Compound, Symmetry, Theory, Result
MgNi2SbO6, R3, r2SCAN+U, states at the Fermi level per eV per atom of its element (Ni 3d) 0.30; states at the Fermi level per eV per atom of its element (Sb 5s) 0.001; states at the Fermi level per eV per atom of its element (Sb 5p) 0.009; states at the Fermi level per eV per atom of its element (O 2p) 0.24
Sc3Mg3Pd2, P-62m, r²SCAN, field gradient Vzz (Sc) 3.17 ×10²¹ V/m²; field gradient's asymmetry (Sc) 0.55; quadrupole coupling size (Sc) 16.8 MHz; highest NQR line (Sc) 3.50 MHz; field gradient Vzz (Mg) -1.55 ×10²¹ V/m²; field gradient's asymmetry (Mg) 0.70
Ni3RhTe8, C2/m, r2SCAN+rVV10, permittivity at 633 nm (ε1) -7.9; permittivity at 633 nm (ε2) 23
double perovskite Sr2CdWO6, P2_1/c, HSE, calculated least direct gap 4.76 eV; calculated band gap with spin-orbit coupling 4.56 eV; calculated least direct gap with spin-orbit coupling 4.62 eV
silver lanthanum double molybdate (LaAgMo2O8), P-3m1, r²SCAN, electron density of states mass 16 m_e; effective density of conduction states at 300 K 1.6e+21 per cm³; distance to the next conduction band 0.00 eV; hole density of states mass 49 m_e; effective density of valence states at 300 K 8.6e+21 per cm³; distance to the next valence band 0.00 eV
Rb2MnCl4F2, I4/mmm, r2SCAN+U+rVV10, "electrons per atom (filled shells, Rb 4p) 6.0; band centre from the valence band top (filled shells, Rb 4p) -8.50 eV; electrons per atom (filled shells, Mn 3d) 4.9; band centre from the valence band top (filled shells, Mn 3d) -4.07 eV; electrons per atom (filled shells, Cl 3p) 5.5; band centre from the valence band top (filled shells, Cl 3p) -1.64 eV"
Hf2MoAl, P4/mmm, r²SCAN, mean Bader charge (Hf) 1.02 e; mean Bader charge (Mo) -1.25 e; mean Bader charge (Al) -0.79 e
Ti3CoPt2, P4/mmm, r²SCAN, absorption of a small sphere in water (400 to 700 nm) 14 μm²/μm³; absorption of a small sphere in water (700 to 1350 nm) 4.2 μm²/μm³
AgAlSbS4, Imma, r²SCAN, reflectance (450 nm) 30 %; reflectance (550 nm) 26 %; reflectance (633 nm) 23 %; reflectance (650 nm) 23 %
CaNi5P3, Cmcm, r²SCAN, volume 13.0 Å³/atom
HfCoNiPt, Pmmm, r²SCAN, nearest neighbours (Hf–Co) 2.66 Å; nearest neighbours (Ni–Pt) 2.66 Å
ordered Zr0.25Ti0.75Fe, P4/mmm, r²SCAN, energy of formation -0.13 eV/atom
La8CoPt2, C2/m, r²SCAN, magnetisation 0.024 T; spin polarisation at Fermi level 15 %
NpSnCl5, P2_1/m, r2SCAN+rVV10, calculated band gap 1.80 eV
SrAg6Si2, P4/mmm, r²SCAN, plasma frequency 5.32 eV; rms Fermi velocity 8.75 ×10⁵ m/s; resistivity times mean free path 15.7 ×10⁻¹⁶ Ω m²; lowest plasma frequency 5.15 eV; highest plasma frequency 5.40 eV; resistivity times mean free path along best axis 15.1 ×10⁻¹⁶ Ω m²
K6InSb3, P1, r2SCAN+rVV10, mean Bader charge (K) 0.74 e; mean Bader charge (In) 0.22 e; mean Bader charge (Sb) -1.55 e
Na3Th(PO4)(P2O7), P-1, r²SCAN, energy of formation -2.77 eV/atom
Na3GdI2Br4, C2, r2SCAN+rVV10, net moment 0.70 μB/atom
Sr2Pd3CuGe4, P-4m2, r²SCAN, energy of formation -0.64 eV/atom
RaNiH6, R-3m, r2SCAN+SOC, r2SCAN gap with the coupling 2.83 eV
ordered BaZn2In1.5Ga0.5, P-4m2, r²SCAN, unscreened plasma energy of free electrons 5.23 eV; least unscreened plasma energy over polarisations 4.56 eV; lowest plasmon 10.57 eV; plasmonic quality −ε1/ε2 at 633 nm 0.25; sunlight absorbed by an opaque piece 38 %; daylight through a 10 nm film 28 %
NbFeRuPt, Pmmm, r²SCAN, elastic constant (C44) 151 GPa; elastic constant (C55) 137 GPa; elastic constant (C66) 141 GPa
YSc4Si4, P212121, r²SCAN, site moments (Y) 0.08 μB
RbAuCl2, R-3m, r2SCAN shifted to the HSE06 gap+SOC, refractive index at long wavelengths 1.58; electronic permittivity 2.49; refractive index at 589 nm 1.60; birefringence at long wavelengths 0.162; birefringence at 589 nm 0.172; Abbe number 37
Ge2Ta2O7, Cmc2_1, r²SCAN, "electrons per atom (filled shells, Ge 4s) 1.7; band centre from the valence band top (filled shells, Ge 4s) -4.45 eV; electrons per atom (filled shells, Ge 4p) 1.1; band centre from the valence band top (filled shells, Ge 4p) -3.48 eV; electrons per atom (filled shells, Ta 5d) 2.3; band centre from the valence band top (filled shells, Ta 5d) -4.77 eV"
Sr4Ca3, Immm, r²SCAN, nearest neighbours (Sr–Ca) 3.99 Å
YAuOS, P2221, r²SCAN, hole mass (along c) 0.98 m_e; hole mass (along a) 1.1 m_e; hole mass (along b) 3.3 m_e
La2YbSnO6, R-3, r2SCAN shifted to the HSE06 gap, refractive index at 589 nm (across c) 3.36; refractive index at 589 nm (along c) 2.98
Sr(SH)2·2H2O, C2/m, r2SCAN+rVV10, energy above hull 24 meV/atom; cohesive energy 3.59 eV/atom; density 2.24 g/cm³
ordered Li3Mg0.2Cd0.8, P4/mmm, r²SCAN, field gradient Vzz (Mg) 0.17 ×10²¹ V/m²; field gradient's asymmetry (Mg) 0.00; quadrupole coupling size (Mg) 0.798 MHz; highest NQR line (Mg) 0.239 MHz
YNb2Co2, I4/mmm, r²SCAN, mean Bader charge (Y) 1.61 e; mean Bader charge (Nb) 0.61 e; mean Bader charge (Co) -1.42 e
SrCaPbCl6, P4_2nm, r2SCAN+rVV10, electron mass (in the ab plane) 3.2 m_e; electron mass (along c) 25 m_e